Calculated properties

- the aqueous cleavage of the Mo-O bond of MoO2(OH)-OMoO2OH (a cluster model of MoO3) by H2PO4⁻, 3 further explicit waters, etchant at 1 mol/L, a path on which the metal first binds the new group: ωB97M-V/SMD//B3LYP-D4 (remark: this method missed its lab check; includes the metal's uptake of water; the metal may hold too few waters; forms with a further bridge, which can be much lower, were left out) electronic energy of the first intermediate relative to the separated reactants (with the bond whole and a new group other than water on the metal) -110.3 kJ/mol, electronic energy of the second transition state relative to the separated reactants (H transfer) -73.4 kJ/mol, electronic energy of the second intermediate relative to the separated reactants (with the bond whole and a new group other than water on the metal) -101.1 kJ/mol, electronic energy of the third transition state relative to the separated reactants (Mo-O breaks) -78.5 kJ/mol